First-principles data

formula & symmetry & system & method & remark & result \\
\hline
appearance of H⁺ from gaseous CHCl$_2$I under electron impact (co-products: CCl$_2$I + 2 e⁻) & - & - & ωB97M-V//ωB97X-D3(BJ) & - & thermochemical threshold energy at 0 K 17.36 eV \\
two-atom system of uncharged K and Y in free space & - & lowest-energy state found, zero impact parameter, as a function of c.m. collision energy & scalar-relativistic CCSD(T) & not checked against measurements & distance of closest approach (at 1000 eV) 0.554 Å \\
a free-standing (001) film of 2 cation layers cut from polar orthorhombic (Pca21) ZrO2 & - & polar axis c, with 2 × (O replaced by 2 F) on each face per 27 Å² cell, faces named by its polarization as cut & HSE06 on r2SCAN+rVV10 geometries & not checked against measurements; the film left that phase as it relaxed, and what it became depends on the search & excess energy per surface area (mean of both faces, relative to the crystal and free HF and H2O at 0 K) -1.458 J/m²; energy relative to the bulk monoclinic (P21/c) phase and free HF and H2O at 0 K -1152.3 meV per cation; vacuum level at the polarization's positive face minus that at its negative face 0.00 eV \\
a single Cu adatom on Cu(100) with W in a quarter of its top layer & - & - & GGA-PBEsol & the added element's arrangement is assumed & distance to the nearest Cu atom (at its lowest site) 2.40 Å; height above the clean surface's outermost atom (at its lowest site) 1.51 Å; Bader charge (at its lowest site) -0.09 e; magnitude of its Hirshfeld spin moment (at its lowest site) 0.00 μB \\
cleavage of chlorine from surface-bound SiClI, with SiI and Cl both staying adsorbed, on TaSi$_2$(10-12) terminated by silicon & - & - & RPBE//rev-vdW-DF2 & - & activation barrier from the adsorbed reactant 0.41 eV \\
the gas-phase reaction BiH2(NiPr2) → BiH + HNiPr2 & - & - & r2SCAN-D4//PBE0-D3(BJ) & not checked against measurements; the products need a change of spin & activation enthalpy at 298 K (one step) 116.4 kJ/mol \\
a-Si$_3$N$_4$ with 4.3 NH$_2$/nm² and 4.3 NH/nm² & - & reaction Mo(CO)6 → Mo(CO)5* + CO at a full inhibitor layer of CF3COOH (bound by CF3COOH + NH2* → C2O2F3* + NH3; 3.4 per nm²), less one molecule per cell,, 1.16 nm² slab cell, gas phase at 10 Pa & transition-state theory on rev-vdW-DF2//r2SCAN+rVV10 & not checked against measurements; its edge-sharing tetrahedra may be unusually reactive; one patch of a glass that a learned potential made; the slab has a lower form; with estimated vibrations & log10 of the net rate per site in s⁻¹, ignoring competing reactions (150 °C) -13.3; log10 of the net rate per site in s⁻¹, ignoring competing reactions (250 °C) -10.9; log10 of the net rate per site in s⁻¹, ignoring competing reactions (350 °C) -9.3 \\
the gas-phase ion-pair formation e⁻ + Ni(PF3)3 → Ni(PF3)2⁺ + PF3⁻ + e⁻ & - & - & B2GP-PLYP-D3(BJ)//ωB97X-D3(BJ) & not checked against measurements; the double hybrid and the other functionals disagree & thermochemical threshold energy at 0 K 10.79 eV \\
HfO$_2$ in the polar orthorhombic Pca2_1 structure with Al replacing 6.25% and Ti replacing 3.12% of the cations, charge-balanced by vacancies on 1.56% of the O sites & - & fully relaxed, one Hf$_{29}$Al$_2$TiO$_{63}$ SQS, uniform shift-across (SA) switching path through Pbcm, O passing through the cation planes & GGA-PBEsol & not checked against measurements & switching barrier 149.5 meV per formula unit; energy of the reversed state relative to the start, with the dopants left in place 10.9 meV per formula unit; spontaneous polarization (half the charge switched along c) 73.2 μC/cm² \\
gas-phase dissociation nacnac → CH3NC(CH3)CHCCH3 + NMe & - & parent molecule: the neutral radical of the N,N'-dimethyl-2,4-pentanediiminato ligand & r2SCAN-D4//ωB97X-D3(BJ) & not checked against measurements & bond dissociation energy at 0 K 3.94 eV \\
densified glassy SiO$_2$ & - & one Cl2 molecule & transition-state theory on r2SCAN+rVV10 & not checked against measurements; the glass is a bond-switching model; for the intact gas, which may also react with the glass; uncertain by an order of magnitude or more; a real film may be far more permeable; in some cells a lower path may be missing & log10 of the permeability in mol/(m s Pa) (dilute gas, 25 °C, median over 5 cells) -72.5; log10 of the permeability in mol/(m s Pa) (dilute gas, 200 °C, median over 5 cells) -51.8; log10 of the permeability in mol/(m s Pa) (dilute gas, 400 °C, median over 5 cells) -41.3; log10 of the permeability in mol/(m s Pa) (dilute gas, 900 °C, median over 5 cells) -30.6 \\
amorphous hydrogenated silicon with 10 at.% hydrogen content (simulated as H$_{12}$Si$_{108}$) & - & one CO molecule, lowest-energy interstitial site of one cell, centre 2.88 Å from the nearest pristine host atom, shortest contact with the host C···Si 2.62 Å & rev-vdW-DF2 on r2SCAN+rVV10 geometries & not checked against measurements; a learned potential made the glass; for the intact gas, which may also react with the glass & solution energy (from the free gas, negative if bound) 0.14 eV \\
Li$_2$La$_2$Ge$_3$ & Cmcm, #63 & r2SCAN cell and atomic positions, with b > c > a & HSE06 hybrid DFT & - & ballistic conductance per area (across the (111) plane) 0.110 ×10¹⁵ S/m² \\
an isolated pair of neutral Sc and Te atoms & - & lowest electronic state found, spin-unrestricted & scalar-relativistic ωB97M-V & unlike r2SCAN's & net number of unpaired spins (1.1 Å apart) 1; net number of unpaired spins (1.5 Å apart) 1 \\
B-tantalum pentoxide & - & Na$_{i}$ center, μ$_i$ = μ$_i$(pure element) for every species & HSE06 hybrid DFT & a lower state may be missing; not checked against measurements & formation energy with Fermi level in mid gap -1.83 eV; most stable charge with Fermi level in mid gap 1 e; formation energy with Fermi level at valence band top (charge +1) -4.21 eV; formation energy with Fermi level at valence band top (charge 0) 0.45 eV \\
N adatom on clean β-Mo$_2$N(001) & - & at an adsorbate coverage of 0.69 per square nanometre & RPBE & the same calculation in r2SCAN+rVV10 missed its lab check; the surface is metastable, as it has a lower form & adsorption energy (negative if bound) -5.72 eV; adsorption energy (against half a free N2 molecule) -0.65 eV \\
gas-phase reaction Al(hmds)3 → Al(hmds)2 + hmds & - & hmds: bis(trimethylsilyl)amido & r2SCAN-D4//PBE0-D3(BJ) & not checked against measurements & bond dissociation enthalpy at 298 K 437.1 kJ/mol \\
amorphous multicomponent oxide with In, Ga and Zn cations in a mole ratio of 1:3:6 & - & O vacancy (charge +1; the missing O was bonded to 1 Ga and 3 Zn; nearest metals Ga at 1.8 Å, Zn at 1.9 Å, Zn at 2.3 Å, Zn at 2.7 Å and Zn at 3.0 Å) & HSE06 hybrid DFT & not checked against measurements; a learned potential made the glass & energy relative to the mean of the two neighbouring charge states (positive if this form is never stable) 0.91 eV \\
rutile TiO$_2$ codoped with 1 Al_Ti and 1 P_Ti per 16 f.u. & - & configuration: lowest energy found, geometry: stress-free, space group: P1, axes: ideal rutile with a ≤ b, single domain, 0 K, fixed strain & GGA-PBEsol & the same calculation in r2SCAN+rVV10 missed its lab check; the rutile cell can't hold a distortion that may lower it; the cell is polar, so this may be a frozen ferroelectric's response; undoped rutile TiO2 comes out much too soft & permittivity between fields of ±1 MV/cm (along c) 163; polarization induced by 1 MV/cm (along c, in the stiffer sense) 11.26 μC/cm²; energy density stored at 1 MV/cm (along c, in the stiffer sense) 4.94 J/cm³; polarization induced by 1 MV/cm (along c, in the softer sense) 17.49 μC/cm²; energy density stored at 1 MV/cm (along c, in the softer sense) 5.89 J/cm³ \\
bare W(110) & - & methoxo(methyl)bis(methylcyclopentadienyl)hafnium adsorbed on a full inhibitor layer of (dimethylamino)trimethylsilane (bound by SiMe3(NMe2) → SiC5H14N* + ½ H2; 2.0 per nm²), 1.48 nm² cell & r2SCAN+rVV10 & not checked against measurements & molecular adsorption energy (negative if bound) -0.60 eV \\
polar o-phase HfO$_2$ (Pca2_1) doped with Y on 6.25% of cation sites, with 1.56% of the O sites vacant for charge compensation and a further 3.12% vacant uncompensated & - & fully relaxed, one Hf$_{30}$Y$_2$O$_{61}$ SQS, uniform switching through the tetragonal P4_2/nmc structure & HSE06 on r2SCAN+rVV10 geometries & not checked against measurements; an electronic state is unsure & switching barrier 68.6 meV per formula unit \\
oxidation of the Ga–P bond in the GaP cluster model Ga(OH)$_2$(H$_2$O)-PH$_2$ by H$_2$O$_2$ in aqueous solution & - & multistep oxidation in 1 M etchant with 3 extra explicit solvent waters & DLPNO-CCSD(T)/CBS//B3LYP-D4 plus ωB97M-V/SMD solvation & this method missed its lab check; in ωB97M-V/SMD it lies below a neighboring minimum, so is no barrier from that side; includes the metal's uptake of water; the metal may hold too few waters & Gibbs energy of the third transition state relative to the separated reactants (Ga-P breaks, 25 °C) -309.8 kJ/mol \\
diamond cubic silicon & - & (C$_{Si}$–V$_{Si}$) defect complex, charge -1, spin 1/2, about Cs symmetry, nucleus: Si with 4 Si at 2.35 to 2.36 Å, 5.88 Å from the atom with the most spin & PBEsol on HSE06 geometries & - & net spin on the atom (in its Voronoi cell) 0.016 electrons \\
amorphous multicomponent oxide with In, Ga and Zn cations in a mole ratio of 3:1:2 & - & O atom (bonded to 3 In and 1 Zn; 2.16 Å from the defect) at interstitial H (charge +1; as a hydroxyl; nearest metals Zn at 2.3 Å, Zn at 2.5 Å, Zn at 2.5 Å, In at 2.6 Å and In at 2.7 Å) & LAK on r2SCAN geometries & such values missed their lab check; a learned potential made the glass; the sign means little, as η is near 1 & quadrupole coupling C_Q of ¹⁷O -2.54 MHz \\
Pt$_2$Si (diplatinum silicide) & I4/mmm, #139 & under [110] uniaxial tensile stress & r2SCAN meta-GGA & this method missed its lab check; the crystal gives way abruptly & ideal tensile strength (first peak of the true stress) 6.10 GPa \\
bond scission in SiCl$_3$CH$_3$* to give CH$_3$* and SiCl$_3$* on ZrSi$_2$(021) with Si termination (axis convention c < a < b) & - & - & harmonic transition-state theory on RPBE//rev-vdW-DF2 & the reactant is unbound in this method, so this means little & log10 of the forward rate constant in s⁻¹ (200 °C) -10.8; log10 of the forward rate constant in s⁻¹ (300 °C) -6.8; log10 of the forward rate constant in s⁻¹ (400 °C) -4.0 \\
surface reaction cyclo[CCCH$_2$CH$_2$CCCH$_2$CH](ads) → cyclo[CCCH$_2$CH$_2$CCCHCH](ads) + H(ads) on Ru(0001) & - & - & optB88-vdW//rev-vdW-DF2 & not checked against measurements & reaction energy (each species adsorbed separately) -0.24 eV \\
amorphous Ga-Zn oxide (Ga:Zn = 2:1) & - & Zn atom (bonded to 4 O; to 3 O without the defect; 3.26 Å from the defect) at an O vacancy (charge 0; the missing O was bonded to 1 Ga and 2 Zn; nearest metals Zn at 1.3 Å, Ga at 1.8 Å, Zn at 2.8 Å, Ga at 3.0 Å and Zn at 3.1 Å) & HSE06 on r2SCAN geometries & such values missed their lab check; a learned potential made the glass; includes a lasting rearrangement of the glass & quadrupole coupling C_Q of ⁶⁷Zn 18.9 MHz \\
substitutional Ge on the Se site in freestanding InSe monolayer & - & - & r2SCAN+rVV10 & such values missed their lab check & transition level above valence band (+2/+1) -0.34 eV; transition level below conduction band (+2/+1) 2.42 eV; transition level relative to the vacuum level (+2/+1) -6.61 eV; transition level above valence band (+1/0) 0.19 eV; transition level below conduction band (+1/0) 1.88 eV; transition level relative to the vacuum level (+1/0) -6.08 eV \\
gas-phase reaction CH2CHCHCCCH2 → CH2CHCCCCH + H2 & - & - & optB88-vdW//PBE0-D3(BJ) & the same calculation in ωB97M-V missed its lab check on main-group barriers & activation enthalpy at 298 K (one step) 315.0 kJ/mol \\
the gas-phase dissociative electron attachment e⁻ + SiHMe(OEt)2 → SiH(OEt)2⁻ + CH3 & - & - & B2GP-PLYP-D3(BJ)//ωB97X-D3(BJ) & not checked against measurements & thermochemical threshold energy at 0 K 2.76 eV \\
wurtzite-type AlN with scandium on 33.3% of the cation sites, segregated to every second (0001) plane & - & variable-cell relaxation to zero stress, Al$_{32}$Sc$_{16}$N$_{48}$ supercell & GGA-PBEsol & - & static permittivity perpendicular to c (at fixed strain) 10.16; static permittivity along c (at fixed strain) 12.36 \\